DFT results

formula; space group; case; theory; remark; lowest optical phonon at the zone centre (negative if imaginary) [cm⁻¹]
ordered Cd0.75Zn0.25O; Pm, monoclinic; strained +3.6% in shear between [001] and [010]; r²SCAN; -; 46.87
Ba2Zn2AsSbF2; P4mm, tetragonal; -; vdW-DF-cx; doubtful; 40.61